{"compound": "initially bare tetragonal SrTiO3(001), TiO2-ended, after replacing 7.4 O per nm² by S", "system": "cell area 1.21 nm²", "method": "r2SCAN+rVV10", "remark": "a rebuilt layer, which a real surface needn't reach; from a provisional projection", "mean ICOHP per S–Ti bond, added S with 2 Ti neighbours [eV]": -4.16, "mean ICOBI per S–Ti bond, added S with 2 Ti neighbors": 0.95}